Simulation summary

PET-OMat-S+D3(BJ) (machine-learned potential) gives TaNbP2 in Imm2 (Imm2 order with 17% unlike pairs) a relative energy vs. the Imm2 ordering with 33% heteroatomic pairs of -0.064 meV/atom.